First-principles data

InGaZnO4 (P2/m), Al on Ga's site next to Zn on Ga's site, Ga and Zn ordered in rows, charge 0, spin 1/2, about Cs symmetry, nucleus: In with 6 O at 2.15 to 2.23 Å, 4.42 Å from the atom with the most spin, mean of 2 alike by r²SCAN on HSE06 geometries (remark: the isotropic part lacks core polarization) → ¹¹⁵In isotropic hyperfine constant -16.6 MHz, ¹¹⁵In dipolar hyperfine coupling T (A∥ = A_iso + 2T) 0.54 MHz
the gas-phase dissociative electron attachment e⁻ + Mg(SH)2 → Mg(SH)⁻ + SH by r²SCAN-D4//ωB97X-D3(BJ) (remark: not checked against measurements) → thermodynamic threshold energy at 0 K 2.19 eV